Simulation summary

## (Lu, Nb) co-doped monoclinic HfO2 (P21/c) with 12.5% Lu and 12.5% Nb on the cation sites, 0 GPa, Hf24Lu4Nb4O64 quasirandom supercell, single configuration
HSE06 results
remark: not checked against measurements
one third of the trace of the optical dielectric tensor: 4.39

## gas-phase dissociative electron attachment e⁻ + TaCl(NMe2) → TaCl⁻ + NMe2
r2SCAN-D4//ωB97X-D3(BJ) results
remark: not checked against measurements; a ground state's spin is unsure
thermodynamic threshold (T = 0 K): 3.18 eV

## amorphous Si3N4 with 4.3 NH2 and 4.3 NH per nm², reaction BuSH → SBu* + H* (by S-H scission, opening one of the surface's Si-N bonds; BuSH = butanethiol), 1.16 nm² cell
r2SCAN+rVV10 results
remark: this method missed its lab check on barriers; its edge-sharing tetrahedra may be unusually reactive; one patch of a glass that a learned potential made; the slab has a lower form
reaction barrier from the adsorbed state: 0.77 eV
transition-state energy relative to the separated reactants: 0.00 eV

## bare W(110), H2 adsorbed on a full inhibitor layer of butanethiol (bound by BuSH → C4H9* + S* + ½ H2; 2.7 per nm²), 1.48 nm² cell
transition-state theory on rev-vdW-DF2//r2SCAN+rVV10 results
remark: r2SCAN+rVV10 missed its lab check on layers' densities and losses
lg(k_des/s⁻¹), molecular desorption, T = 150 °C: 12.2
lg(k_des/s⁻¹), molecular desorption, T = 250 °C: 12.2
lg(k_des/s⁻¹), molecular desorption, T = 350 °C: 12.2
lg(k_des/s⁻¹), molecular desorption, T = 450 °C: 12.1

## gaseous BaF, name: barium monofluoride
ωB97X-D3(BJ) results
distance between the barium and fluorine atoms: 2.163 Å

## two-atom system of uncharged Al and Xe in free space, lowest-energy state found, with respect to the isolated atoms
scalar-relativistic Hartree-Fock results
remark: not checked against measurements
interaction energy at a separation of 1.2 Å: 70.16 eV
interaction energy at a separation of 1.3 Å: 51.24 eV
interaction energy at a separation of 1.4 Å: 37.38 eV
interaction energy at a separation of 1.5 Å: 27.18 eV
interaction energy at a separation of 1.6 Å: 19.73 eV
interaction energy at a separation of 1.8 Å: 10.48 eV

## atomic Cl on the unpassivated (-111) facet of m-HfO2, coverage of 0.76 × 10¹⁴ cm⁻²
r2SCAN+rVV10 results
shortest adsorbate–surface Cl–Hf distance: 2.53 Å

## nickel monosilicide in Pnma, #62, oxygen atoms inserted at random interstitial positions, defect-to-lattice-site ratio 6.2:100, frozen ions, orientationally averaged
PBEsol + Kubo-Greenwood results
remark: not checked against measurements; a cell changed shape, which a film might not allow; not fully relaxed
residual (zero-temperature) resistivity: 114 μΩ cm
ρ_res/c (c = defect concentration): 18 μΩ cm per % of sites

## c-silicon, point defect N_i, uncharged, spin magnetic moment 1 μB
r2SCAN results
minimum principal value of the onsite force-constant tensor Φii of the nitrogen atom: 3.7 eV/Å²
intermediate principal on-site spring constant k_mid of nitrogen: 24.4 eV/Å²
largest eigenvalue of the on-site force-constant matrix of N: 31.6 eV/Å²

## pristine Cu(111), HfI4 adsorbed on a full inhibitor layer of butanethiol (bound by BuSH → C4H9S* + ½ H2; 6.1 per nm²), less one molecule per cell,, surface cell area 1.48 nm²
optB88-vdW//r2SCAN+rVV10 results
remark: not checked against measurements
energy change on adsorption of the intact molecule (negative if bound): -0.83 eV

## a-InGaZnO4, O atom (bonded to 1 In, 1 Ga and 2 Zn; 2.85 Å from the defect) at an O vacancy holding one H (charge -1; as H on metal; the missing O was bonded to 1 In, 1 Ga and 1 Zn; nearest metals In at 1.8 Å, Zn at 1.9 Å, Ga at 2.1 Å, In at 2.7 Å and In at 3.5 Å)
HSE06 on r2SCAN geometries results
remark: such values missed their lab check; a learned potential made the glass; it may ionize in a larger cell; metals trap two of the electrons, and in HSE06 such forms are almost never as stable as charge +1
¹⁷O quadrupolar coupling constant C_Q: -1.40 MHz

## O-substituted h-BN monolayer with an adjacent V_N, O on the B sublattice, free-standing
r2SCAN+rVV10 + SOC results
remark: the same atoms are lower as another defect; the conduction band edge is a weakly bound state; such values missed their lab check
(1+/0) donor level below the conduction band: 5.46 eV
(0/1-) acceptor level below the conduction band: 0.90 eV

## removal of one oxygen atom from an isolated TeO(OH)2 molecule to leave Te(OH)2
B2GP-PLYP-D3(BJ)//ωB97X-D3(BJ) results
remark: not checked against measurements
BDE(0 K): 4.12 eV

## MoO2(HCl)(NH) adsorbed on Mo/N-terminated β-Mo2N(001)
rev-vdW-DF2 results
remark: some starts fell apart, so it may be short-lived
net QTAIM charge on the adsorbate: -1.29 e
work function shift on adsorption at 1 adsorbate per 1.08 nm²: 0.23 eV
upper end of the adsorbate's harmonic vibrational spectrum: 3409 cm-1

## a-InGaZnO (In:Ga:Zn = 2:2:1), O atom (bonded to 1 In, 1 Ga and 1 Zn at 1.83 to 2.11 Å), pristine structure from quench run 8
r2SCAN with semicore states results
remark: such values missed their lab check; a learned potential made the glass
¹⁷O quadrupolar coupling constant C_Q: 3.26 MHz

## polar o-HfO2 co-doped on the cation sublattice with Y (6.25%) and Ta (6.25%), (001) film, -2% epitaxial strain, one Hf28Y2Ta2O64 SQS supercell
LDA results
remark: not checked against measurements
lattice constant a: 5.085 Å
unit-cell parameter b: 4.889 Å
c-axis lattice constant: 5.083 Å